crystal	system	theory	remark	0 K thermochemical threshold energy [eV]
electron-induced heterolytic cleavage SbO(OH) → Sb(OH)⁺ + O⁻ in the gas phase	-	r²SCAN-D4//ωB97X-D3(BJ)	not checked against measurements	11.43
gas-phase dissociative ionization e⁻ + AlCl3(thf) → AlCl3 + THF⁺ + 2 e⁻	thf: tetrahydrofuran	ωB97M-V//ωB97X-D3(BJ)	not checked against measurements	10.83
electron-induced heterolytic cleavage Ir(O)H → IrH⁺ + O⁻ in the gas phase	-	PBE0-D3(BJ)//ωB97X-D3(BJ)	not checked against measurements	12.06
dissociative electron attachment to gas-phase PbOCl yielding PbO⁻ + Cl	-	PBE0-D3(BJ)//ωB97X-D3(BJ)	not checked against measurements	1.26
gas-phase dissociative ionization e⁻ + Nb(NtBu)F3 → Nb(NtBu)F2⁺ + F + 2 e⁻	-	PBE0-D3(BJ)//ωB97X-D3(BJ)	not checked against measurements	13.67
the gas-phase dissociative ionization e⁻ + SnMe3(OSiMe3) → SnMe3 + OSiMe3⁺ (rearranged) + 2 e⁻	-	PBE0-D3(BJ)//ωB97X-D3(BJ)	not checked against measurements	10.21
the gas-phase dissociative ionization e⁻ + SiOCl(OH) → SiO(OH)⁺ + Cl + 2 e⁻	-	CCSD(T)//ωB97X-D3(BJ)	not checked against measurements	13.58
the gas-phase ion-pair formation e⁻ + SiMe3Et → SiMe2Et⁺ + CH3⁻ + e⁻	-	CCSD(T)//ωB97X-D3(BJ)	not checked against measurements	10.06